crystal  system  theory  remark  Ru-Ru bond length (min) [Å]  longest Ru–Ru bond [Å]  ruthenium–carbon bond distance to the adsorbate [Å]
Ru(0001)-(2×2) with 0.25 ML of O in hcp sites  surface Ru atom (bonded to 9 Ru, and to C of the adsorbate; 1.2 Å below the adsorbate-free surface's top heavy atom) beside intact adsorbed hexafluorobutadiene, coverage 0.99 per nm²  r2SCAN+rVV10  at best metastable, as a reacted form is lower; a bond of the surface opens  2.57  2.74  2.10